Computed values

According to GGA-PBE, monoclinic Ga5AlSbAs5 [P2, monoclinic] has a formation energy referenced to the C222 phases of Ga5AlSb6 and Ga5AlAs6 of 11.60 meV per atom.